Computed values

[HSE06 hybrid DFT] monoclinic PtPdZn4 (#12): density of states within about 0.2 eV of the Fermi level = 0.228 states/eV per atom
[HSE06 hybrid DFT] Ba2V2O7 (C2/m), (110) surface, 6.2 Å film (remark: doubtful: the cells may differ in a second way, such as a distortion that only some of them made, so their differences needn't come from the stated change): surface energy = 0.47 J/m²
[r2SCAN meta-GGA] tetragonal La2Pd4InGe3 (#115), neutral palladium-on-germanium antisite (4-fold site), 30-site supercell, all Δμ = 0 relative to the elemental phases: formation energy = 0.25 eV
[r2SCAN meta-GGA] trigonal SnPt2Se6 (#162): calculated band gap = 0.97 eV